Calculated properties

1. Y3Ni6Al2 [Im-3m, no. 229], Sn replacing Al (SnAl), sublattice concentration 1/8: PBEsol substitutional energy 0.3 eV
2. AgBO2 [C2/m, no. 12], Zn at the B position, 1 out of 8: r2SCAN (remark: doubtful: a missing or small moment may come from starting with too little spin, or none) theoretical energy gap between occupied and unoccupied states 0.000 eV
3. V2Pt9Au [P4/mmm, no. 123], Co replacing Pt (Co_{Pt}) (site 4 of 4), sublattice concentration 1/18: PBEsol density of states within about 0.4 eV of the Fermi energy 0.997 states/eV per atom, DOS spin polarization near EF -2.63 %, max. atomic spin moment ms 1.429 Bohr magnetons
4. PbSnS2(10-10) slab [P-3m1, no. 164], 4.7 Å thin film: PBEsol EA 4.0 eV
5. RuRhAl12 [Amm2, no. 38], neutral vacant Al site (VAl) (next to 9 Al and 2 Ru), supercell size: 28 atoms: r2SCAN average outward displacement of the defect's nearest neighbors -0.062 Å, maximum host-atom displacement Δr_max 0.206 Å
6. NiGaF6 [R-3, no. 148], Ge replacing Ga (GeGa), sublattice concentration 1/4: r2SCAN (remark: doubtful) substitutional energy -1.2 eV
7. AuCu6Sn5 [P-6m2, no. 187], neutral Au-on-Sn antisite defect (AuSn) (site 3 of 3), supercell size: 36 atoms: r2SCAN density of states within about 0.4 eV of the Fermi energy 0.354 states/eV per atom
8. Ti2MoC3(001) slab [Pnma, no. 62], 9.1 Å thin film: PBEsol work function φ 4.2 eV
9. ZrPtNiPd3 [R3m, no. 160]: r2SCAN bulk elastic modulus 199 GPa
10. BeCu2SiSe4 [I-42m, no. 121], Sb replacing Se (SbSe), sublattice concentration 1/16: r²SCAN+SOC (remark: doubtful) theoretical maximum bandgap in the neighbourhood of the Fermi energy 0.300 eV
11. Mg2Sc2Pt3 [R-3m, no. 166], neutral Pt-on-Sc antisite defect (PtSc), supercell size: 49 atoms: r2SCAN density of states within about 0.4 eV of the Fermi energy 0.441 states/eV per atom
12. ScZrCu4Ga2 [P-6m2]: SOGGA density of states within about 0.4 eV of the Fermi energy 0.457 states/eV per atom
13. Rh2PtNiAl4 [R-3m, no. 166], neutral Pt-on-Al antisite defect (PtAl) (next to 6 Al, 1 Ni, 3 Pt and 4 Rh), 32-site supercell, all Δμ = 0 relative to the elemental phases: r2SCAN formation energy E_f 1.9 eV
14. Ge2Si3 [I41, no. 80], Ga replacing Si (GaSi) (next to 1 Ge and 3 Si), sublattice concentration 1/24: r2SCAN theoretical maximum bandgap in the neighbourhood of the Fermi energy 0.658 eV, theoretical energy gap between occupied and unoccupied states 0.000 eV
15. BaSrGa4Te8 [C222, no. 21]: vdW-DF3-opt2 SrGa2Te4–BaGa2Te4 mixing energy (Cccm endmembers as reference) 1.378 meV per atom
16. Ni6TiSiGe3 [P-6m2, no. 187]: MACE-MPA-0 (machine-learned potential) E_form -0.4 eV per atom